Computed values

10^18 cm⁻³ Mg-doped AlN from growth at 1400 °C and anion share 1
functional: our DFT code (r2SCAN)
remark: an upper limit
log10 of the compensating charge per cm³: 12

diamond (C), doped with 10^19 cm⁻³ B, grown at 1300 °C
functional: our DFT code (r2SCAN)
remark: an upper limit
log10 of the compensating charge per cm³: 12

MgTe grown in a hydrogen ambient (10^0 bar, 300 °C, anion share 0.31) with N at a doping level of 10^19.4 cm⁻³
functional: VASP (PBEsol with hybrid band edges)
log10 of the compensating charge per cm³: 14.73
supersaturation: 0.846 eV

aluminum-doped 4H-SiC with a doping concentration of 10^17.9 cm⁻³, annealed at 1400 °C after growth at 1400 °C, an anion share of 1 and a hydrogen pressure of 10^−2.5 bar
functional: HSE06 defect energies in mass action
remark: hydrogen from H2 or its compound with the anion, whichever gives it the lower chemical potential; an upper limit
log10 of the compensating charge per cm³: 12

CuAlO2:Mg ([Mg] = 10^18.5 cm⁻³, growth temperature 900 °C, anion share 1, Cu share 1)
functional: VASP (PBEsol with hybrid band edges)
log10 of the compensating charge per cm³: 17.4
supersaturation: -0.434 eV

10^18.5 cm⁻³ Li-doped Cu2O from growth at 900 °C and anion share 0.4
functional: VASP (PBEsol with hybrid band edges)
log10 of the compensating charge per cm³: 19.09

10^15.6 cm⁻³ Be-doped GaP from growth at 750 °C and anion share 0
functional: VASP (PBEsol with hybrid band edges)
remark: an upper limit
log10 of the compensating charge per cm³: 12

Si, doped with 10^17.15 cm⁻³ Ga, grown at 600 °C
functional: HSE (25% exact exchange in Si, 33% in Ge) defect energies with mass action
remark: an upper limit
log10 of the compensating charge per cm³: 12

WSe2, doped with 10^19.85 cm⁻³ Nb, grown at 900 °C with anion share 0.3 and 10^−3.5 bar of hydrogen, annealed at 425 °C
functional: VASP (PBEsol with hybrid band edges)
remark: an upper limit
log10 of the compensating charge per cm³: 12

Ge:Ga (N_Ga = 10^20.1 cm⁻³, T_growth = 650 °C)
functional: VASP (PBEsol)
remark: an upper limit
log10 of the compensating charge per cm³: 12

tantalum-doped WS2 with a dopant concentration of 10^20.7 cm⁻³, annealed at 675 °C after growth at 800 °C, an anion share of 1 and a hydrogen partial pressure of 10^−4 bar
functional: VASP (PBEsol with hybrid band edges)
remark: hydrogen from H2 or its compound with the anion, whichever gives it the lower chemical potential; an upper limit
log10 of the compensating charge per cm³: 12

GaAs doped with carbon to 10^17 atoms/cm³ and grown at a temperature of 400 °C (anion share 0)
functional: VASP (PBEsol)
remark: an upper limit
log10 of the compensating charge per cm³: 12
log10 of the solubility per cm³: 10.00